tungsten ditelluride (#12) by r2SCAN+rVV10 -> smallest separation between any tungsten atom and another atom 2.708 Å